Computed values

| Crystal | System | Method | Remark | Initial-state O 1s binding-energy shift (relative to its element's mean in the defect-free film) [eV] | Initial-state O 1s binding-energy shift (relative to the same atom without the defect) [eV] |
|---|---|---|---|---|---|
| am-InGaZnO4 | O atom (bonded to 3 In; 2.76 Å from the defect) at interstitial H (charge -1; as H on metal; nearest metals Ga at 1.6 Å, Ga at 2.6 Å, In at 2.7 Å, Zn at 2.9 Å and Ga at 3.0 Å) | DFT-r2SCAN | not checked against measurements; a learned potential made the glass; usually not the lowest form at this charge; without the cell's charged background, about 0.2 eV higher per unit of positive charge; with the core hole its sign may differ | -0.69 | -0.14 |